Simulation summary

| Crystal | Symmetry | Theory | Remark | Enthalpy of mixing ΔH_mix from the I4mm end members BaSrTi₂O₆ and BaSrZr₂O₆ [meV atom⁻¹] |
|---|---|---|---|---|
| BaSrZrTiO₆ | No. 216 | rigid-ion Morse (force field) | doubtful: the cell and its end members may not have kept one structure | -7.575 |